Computed values

[WC] EuMgAl₃ in I4̄m2: density of states N(E) averaged over approximately E_F ± 0.2 eV = 0.672 states/eV per atom, spin polarization near the Fermi level = 60.48 %, largest atomic spin magnetic moment = 6.710 Bohr magnetons
[LDA] FeCu3Ni3 in I4mm: density of states N(E) averaged over approximately E_F ± 0.2 eV = 1.075 states/eV per atom, spin polarization near the Fermi level = -29.73 %, largest atomic spin magnetic moment = 2.269 Bohr magnetons
[r2SCAN-L] Y₂PdZn in P4/mmm: density of states N(E) averaged over approximately E_F ± 0.2 eV = 0.635 states/eV per atom, average band velocity magnitude at E_F = 4.500 10⁵ m/s
[MS2] V₆CrRu in Cmmm, at 5 GPa: density of states N(E) averaged over approximately E_F ± 0.2 eV = 1.046 states/eV per atom
[MS0] ZrNiSi₃ in Cmmm, at 3 GPa: density of states N(E) averaged over approximately E_F ± 0.2 eV = 0.204 states/eV per atom
[PBEsol] Ti₃Mo₅ in P4/mmm: density of states N(E) averaged over approximately E_F ± 0.2 eV = 1.042 states/eV per atom, total-energy difference E − E_Cmmm = -43.58 meV per atom
[r2SCAN] Ti₃Nb₃C₄ in P3m1, in the Ti₃Cr₃C₄ lattice: density of states N(E) averaged over approximately E_F ± 0.2 eV = 0.486 states/eV per atom
[r2SCAN] Pd₃Al in I4/mmm: density of states N(E) averaged over approximately E_F ± 0.2 eV = 0.429 states/eV per atom, average band velocity magnitude at E_F = 5.788 10⁵ m/s, total-energy difference E − E_Pm3̄m = -7.11 meV per atom
[WC] Ni6Ga2Al in C2/m: density of states N(E) averaged over approximately E_F ± 0.2 eV = 0.793 states/eV per atom
[PBEsol] In₂Al₂NAs₃ in Pmm2: density of states N(E) averaged over approximately E_F ± 0.2 eV = 0.033 states/eV per atom
[r2SCAN] Sn₅C₃Ge₂ in P3m1: density of states N(E) averaged over approximately E_F ± 0.2 eV = 0.162 states/eV per atom
[PBEsol+SOC] Pd₂CuSn in Fm3̄m, in the Ni₂CuSn lattice: density of states N(E) averaged over approximately E_F ± 0.2 eV = 0.330 states/eV per atom, average band velocity magnitude at E_F = 10.12 10⁵ m/s
[HSE06] TaNb₉ in P4/mmm (remark: doubtful: the k-mesh, or the interpolation on it, may be too coarse): density of states N(E) averaged over approximately E_F ± 0.2 eV = 1.207 states/eV per atom
[rSCAN] BaRu₂SiP in I4mm: density of states N(E) averaged over approximately E_F ± 0.2 eV = 0.411 states/eV per atom
[optB88-vdW] ScPt₆Zn in P4/mmm: density of states N(E) averaged over approximately E_F ± 0.2 eV = 0.768 states/eV per atom
[PBEsol] RhCoAl in Fmmm: density of states N(E) averaged over approximately E_F ± 0.2 eV = 0.794 states/eV per atom, spin polarization near the Fermi level = -37.40 %, largest atomic spin magnetic moment = 1.637 Bohr magnetons
[OFR2] NbTa₈ in I4/mmm: density of states N(E) averaged over approximately E_F ± 0.2 eV = 1.384 states/eV per atom
[N12] Sc₃GeN in Pm3̄m, at 3 GPa: density of states N(E) averaged over approximately E_F ± 0.2 eV = 0.550 states/eV per atom
[r2SCAN] Nb₄Au in Fmmm, +2.4% axial strain along [001] at fixed cross-section: density of states N(E) averaged over approximately E_F ± 0.2 eV = 0.875 states/eV per atom, strain energy per atom = 7.051 meV per atom, applied uniaxial stress (σ > 0 for tension) = 5.943 GPa
[TM] MoIrCuAl₅ in P3m1: density of states N(E) averaged over approximately E_F ± 0.2 eV = 0.577 states/eV per atom
[PBEsol] MoRu₃ in Pmm2, under uniaxial strain of +2% in the [010] direction: density of states N(E) averaged over approximately E_F ± 0.2 eV = 0.919 states/eV per atom, average band velocity magnitude at E_F = 4.604 10⁵ m/s, strain energy per atom = 8.995 meV per atom, applied uniaxial stress (σ > 0 for tension) = 10.26 GPa
[r2SCAN] Rh3IrAl4 in P4/mmm, at 10 GPa: density of states N(E) averaged over approximately E_F ± 0.2 eV = 0.239 states/eV per atom
[r2SCAN+rVV10] TaNb₃Pt₂Si₄ in Cm: density of states N(E) averaged over approximately E_F ± 0.2 eV = 0.322 states/eV per atom
[LDA] Ba₄AgP in P2/m: density of states N(E) averaged over approximately E_F ± 0.2 eV = 0.816 states/eV per atom